Calculated properties

With r2SCAN+rVV10 with HSE06 band edges, we obtain for a film of orthorhombic NiSi(001) on rhombohedral CdCl2(0001) (remark: this method failed a lab check: a barrier's change between two metals on one substrate) an n-type Schottky barrier height of 0.602 eV and a p-type Schottky barrier height of 4.26 eV.
Calculations on a CdSe/MgSSe (Se content 62.5%) heterostructure, (001) orientation, at the in-plane lattice constant of InP with HSE06 + spin-orbit coupling yield an electron barrier from CdSe into MgS0.375Se0.625 of 1.37 eV, a hole barrier from CdSe into MgS0.375Se0.625 of 1.02 eV, a calculated band gap E_g of CdSe of 1.30 eV and a calculated band gap E_g of MgS0.375Se0.625 of 3.69 eV.